DFT results

compound & symmetry & functional & non-SOC r2SCAN band gap [eV] \\
\hline
Ge3AsP2 & C2/m & r²SCAN & 0.76 \\